First-principles data

We ran PET-OMat-S (machine-learned potential) on indium(II) telluride (Fm-3m) (at p = 4 GPa) (remark: without LO-TO splitting) and found that its top zone-centre optical mode is 94 cm⁻¹.